ωB97X-D3(BJ) predicts that the gas-phase reaction HfCl$_4$ + HI → HfCl$_3$I + HCl has a distance between the newly bonded Hf and I atoms in the first product of 2.65 angstrom, a Mayer bond order (MBO) of the newly formed Hf–I bond in the first product of 1.21, a partial atomic charge (Hirshfeld) on Hf in product 1 of 0.59 e, a H-Cl bond length in the second product (bond formed by the reaction) of 1.28 angstrom and a Mayer's bond order for the new hydrogen-chlorine bond in the second-listed product of 0.99.